## AgCuGa$_{2}$O$_{4}$ (space group P$\bar{6}$m2)
DFT-HSE06 results
computed band gap: 1.63 eV

## Y$_{3}$In$_{5}$O$_{12}$ (space group Ia$\bar{3}$d)
DFT-r2SCAN results
magnetic moment: 0.00 μB/atom

## TiCuSi (space group Pnma)
DFT-r2SCAN results
shear modulus: 84 GPa
Young's modulus: 215 GPa

## CsCl-type YSb
derived from ABINIT (r2SCAN) and from the RPA on formation and cohesion (on r2SCAN's orbitals) results
disagreement between the RPA's formation energy and the functional's: 0.006 eV per atom